HSE06 + one-dimensional multiphonon theory gives H_i in α-quartz germanium oxide (P3_121, no. 152) (total spin moment of 0 μB in the +1 charge state and 1 μB in the 0 charge state) (remark: one charge is never the lowest (negative U); the carrier changes its orbital on the way; from an extrapolated curve; other routes probably dominate; such values missed their lab check badly, and real capture can be far faster) a direct nonradiative multiphonon electron capture cross section at room temperature, initial charge state +1 of 2.1e-18 cm², a direct nonradiative multiphonon electron capture cross section at T = 150 K, initial charge state +1 of 4.2e-23 cm², a direct nonradiative multiphonon electron capture cross section at T = 450 K, initial charge state +1 of 1.2e-16 cm², a direct multiphonon electron capture coefficient at room temperature for the defect in charge state +1 of 3.8e-11 cm³/s and an activation energy of the electron capture cross-section near 300 K, charge state +1 of 0.31 eV.
r²SCAN predicts that Co migration by the vacancy mechanism in RhAl (Pm-3m) (on Rh's site, paired with a vacancy of Rh) (remark: not checked against measurements; an upper bound; activation energies built on it missed their lab check) has an activation energy for migration in three dimensions of 3.60 eV and a peak energy of the highest impurity–vacancy exchange step, measured from the most strongly bound impurity–vacancy pair of 3.48 eV.
PBEsol ΔSCF on r2SCAN geometries gives the Li_i-Li_Ga associate in β-gallia (C2/m, no. 12) (charge -1, on the Ga site with 6 O at 1.94 to 2.08 Å, atom: Li with 6 O at 1.83 to 2.37 Å and 1 Li at 2.16 Å, part of the defect) (remark: such values missed their lab check, which had only other elements) a Li 1s core-level binding energy shift relative to substitutional Li on the Ga site in charge state -2 of 0.75 eV.
PBE0-D3(BJ)/SMD//B3LYP-D4 with no outer waters predicts that the aqueous conversion of [Sc(C4H5O6)(H2O)6]²⁺ (dodecahedral, singlet, ligand bound by 1 alcohol OH and 1 carboxyl O, protonated at alcohol O, carboxyl O and coordinated alcohol O) to [Sc(C4H5O6)(H2O)7]²⁺ (square antiprismatic, singlet, ligand bound by 1 carboxyl O, protonated at alcohol O ×2 and carboxyl O) (balanced by liquid water; ligand, in any protonation state: L-tartrate) (remark: not checked against measurements) has a standard free energy change ΔG° at 25 °C of 7.6 kJ/mol.
r2SCAN+rVV10//rev-vdW-DF2 gives atomic I adsorbed on Ni-terminated δ-Ni2Si(100) (axes b < a < c) precovered with 22.9 Ni per nm² (1.05 nm² cell) (remark: the same calculation in rev-vdW-DF2 missed its lab check on clean surfaces; may include the slab's own magnetism) a surface binding energy of the adsorbate, E_b (negative if bound) of -3.45 eV and an E_ads − E_ads(clean surface), positive if weaker of -0.21 eV.
HSE predicts that Nb_Al in sapphire (aluminium oxide) (charge +1, spin 1/2, about C1 symmetry, nucleus: Nb with 6 O at 1.90 to 2.09 Å, part of the defect and with the most spin) (remark: transition-metal guests' couplings missed their lab check; the orbital term is left out, and may be large) has an anisotropic hyperfine constant b of ⁹³Nb (A∥ = a + 2b) of -113 MHz.
HISS predicts that interstitial Fe in zinc-blende GaAs (F-43m) (net spin 4 μB at charge +2 and 3 μB at charge +1, in a metastable form at charge +2) (remark: such values missed their lab check) has a reorganisation energy λ for q = +2, starting at the q = +1 equilibrium geometry of 0.13 eV, a S (q = +2, from the q = +1 geometry) of 7.1, an effective phonon energy ħΩ in charge state +2, along the +2/+1 configuration coordinate of 17 meV, a reorganisation energy λ for q = +1, starting at the q = +2 equilibrium geometry of 0.14 eV, a S (q = +1, from the q = +2 geometry) of 7.1 and an effective phonon energy ħΩ in charge state +1, along the +2/+1 configuration coordinate of 18 meV.
HSE gives a single oxygen vacancy flanked by 2 N that substitute for 2 O, near the interface of amorphous HfO2 on amorphous In2O3 (a-HfO2 side of interface 1, d = 2.0 Å) (remark: one site in one model; the defect moves or rebonds away from this site) a total spin moment in charge state +6 of 0.00 Bohr magnetons.
B3LYP-D4/C-PCM with no outer waters predicts that the neutral complex [Cd(C2H4NO2)2(H2O)2] in water (distorted octahedral, singlet, ligand bound by 2 amine N and 2 carboxyl O; ligand, in any protonation state: glycinate) has a maximum harmonic frequency ω_max of 3837 cm^-1.
RPBE//r2SCAN+rVV10 predicts that HCl/hydroxylated m-HfO2(001), θ(HCl) = 0.9 nm⁻², bridging OH before adsorption 7.6 nm⁻² (periodic surface cell, 1.05 nm² in area) has an E_vac(modified) − E_vac(unmodified), each relative to the potential deep in the slab of 0.01 eV.
binary-encounter-Bethe (BEB) theory on G0W0 levels//ωB97X-D3(BJ) predicts that gaseous GaH2I (name: dihydridoiodogallium) (remark: not checked against measurements) has an ionization rate constant K_iz for Maxwellian electrons at T_e = 2 eV of 4.6e-16 m³/s, an ionization rate constant K_iz for Maxwellian electrons at T_e = 3 eV of 3.4e-15 m³/s, an ionization rate constant K_iz for Maxwellian electrons at T_e = 5 eV of 1.9e-14 m³/s and an ionization rate constant K_iz for Maxwellian electrons at T_e = 10 eV of 8.4e-14 m³/s.
PBEsol on HSE06 geometries predicts that the Si_La-N_O associate in hexagonal lanthanum(III) oxide (P-3m1, no. 164) (+3 charge state, spin-1/2, at the O site with 4 La neighbors at an average distance of 2.39 Å, near-C1 symmetry) has a sum of La atomic spin populations of 0.02 electrons, a sum of N atomic spin populations of 0.58 electrons, a sum of O atomic spin populations of 0.39 electrons and a sum of Si atomic spin populations of 0.01 electrons.